Calculated properties

HfTeSe4 in P2/m, sheet, 4 layers by HSE06+D3(BJ) -> calculated energy gap 1.30 eV